{"formula": "Ge(111), with one H on each top Ge atom", "case": "etch step (*Ge)SiI3 + H(g) → *Ge• + SiHI3(g) (H• breaking the last Si-Ge back bond, from the Si side), 1.25 nm² cell", "xc": "HSE06-D3(BJ)//r2SCAN+rVV10", "remark": "its electronic state is in doubt; its k-points omit Γ, so the gap may be too wide", "calculated gap between the highest occupied and lowest unoccupied levels of the thin slab at the TS, including surface states [eV]": 0.28}
{"formula": "Si0.5Ge0.5(100)-(2×1), with one Cl on each dimer atom", "case": "etch step H(g) → H (on the site's neighbour Si), with none of the surface's bonds parted (the first reaction of H• near the Si-Si back bond of (*Si)2SiCl2; once the site has reacted with 1 Cl2), near the site: one Si that starts bonded to Si at 2.33, Si at 2.35, Si at 2.35 and Ge at 2.41 Å, 1.22 nm² cell", "xc": "HSE06-D3(BJ)//r2SCAN+rVV10", "remark": "includes the strain of a crowded layer; its k-points omit Γ, so the gap may be too wide; one random arrangement of the alloy; the saddle may be that of another motion", "calculated gap between the highest occupied and lowest unoccupied levels of the thin slab at the TS, including surface states [eV]": 1.86}
{"formula": "H/Si(110) at a coverage of one H on every top-layer Si atom", "case": "etch step (*Si)(*SiH)2Si(NH2) + HF(g) → (*Si)(*SiH)SiF(NH2) + *SiH2 (HF breaking the Si-Si chain bond), 1.25 nm² slab model", "xc": "HSE06-D3(BJ)//r2SCAN+rVV10", "remark": "its k-points omit Γ, so the gap may be too wide", "calculated thin-slab energy gap before the reaction step, taking surface states into account [eV]": 2.50, "E_HOMO − E_vac of the slab before reaction [eV]": -5.50, "slab LUMO energy vs. vacuum before the reaction step [eV]": -3.00, "calculated gap between the highest occupied and lowest unoccupied levels of the thin slab at the TS, including surface states [eV]": 2.48, "calculated electronic gap of the thin slab model with surface-bound products, counting surface states [eV]": 2.47}
{"formula": "bare α-quartz SiO2(0001), closed by siloxane bridges", "case": "etch step (*O)SiF3 + H2O(g) → *OH + SiF3(OH)(g) (H2O breaking the last Si-O back bond; once the site has reacted with 3 HF), 1.44 nm² cell", "xc": "HSE06-D3(BJ)//r2SCAN+rVV10", "remark": "one edge is a state of the slab's back", "calculated thin-slab energy gap before the reaction step, taking surface states into account [eV]": 7.43, "E_HOMO − E_vac of the slab before reaction [eV]": -9.52, "slab LUMO energy vs. vacuum before the reaction step [eV]": -2.09, "calculated gap between the highest occupied and lowest unoccupied levels of the thin slab at the TS, including surface states [eV]": 7.30, "calculated band gap Eg of the thin slab after reaction (surface states included, any gas-phase product removed) [eV]": 7.26, "highest occupied energy level of the slab relative to vacuum after the reaction step and removal of any gaseous product [eV]": -9.16}
{"formula": "β-Si3N4(0001) with NH2 at 6.0 × 10¹⁴ cm⁻² and NH at 6.0 × 10¹⁴ cm⁻²", "case": "reaction N-H* + Al(OMe)3 → N-Al(OMe)2* + MeOH (first ligand exchange), lateral cell size 1.50 nm²", "xc": "HSE06-D3(BJ)//r2SCAN+rVV10", "calculated E_LUMO − E_HOMO of the thin slab before the step (surface states counted) [eV]": 4.14, "E_HOMO − E_vac of the slab before the reaction step [eV]": -4.86, "energy of the slab's lowest unoccupied state relative to the vacuum level before reaction [eV]": -0.72, "calculated thin-slab Eg including surface states after reaction and desorption of any gaseous byproduct [eV]": 4.20, "highest occupied level of the slab relative to the vacuum level after the reaction and removal of any gaseous product [eV]": -5.09, "slab LUMO energy relative to vacuum after the reaction step (any gaseous product removed) [eV]": -0.89}